First-principles data

We ran PBEsol on Pt3Cd3Zn2 (space group Pmm2, #25) and found that its electronic DOS in a window of about ±0.2 eV centered on the Fermi energy is 0.396 states/eV per atom.